First-principles data

formula, space group, theory, remark, energy of mixing from CdSe and ZnSe in the P63mc structure [meV/atom]
ZnCd₅Se₆, P31m, LDA (VWN), doubtful: it includes the strain energy of another functional's geometry, 3.434